Formula, Space group, Case, Method, Result
boron nitride (BN), F-43m, pure shear stress on the (111) plane in the [-1-12] direction, r²SCAN, "shortest B-N distance (among the unstrained crystal's neighbours, at the highest stress) 1.47 Å; longest B-N distance (among the unstrained crystal's neighbours, at the highest stress) 1.72 Å"
tantalum nitride (TaN), P-6m2, "B interstitial (B(i)), most stable site, B takes a site of N and pushes that atom out, B next to 1 N, host N displaced off the lattice sites", r²SCAN, shortest B-N distance 1.53 Å; distance of B from the nearest ideal N site (a vacated one) 0.19 Å
gaseous B(NH2)(NMe2)2, -, -, PBE0-D3(BJ), shortest B-N distance (centre to ligand) 1.427 Å; longest B-N distance (centre to ligand) 1.435 Å; intrinsic atomic orbital charge on the central B 0.39 e; Bader charge on the central B 2.25 e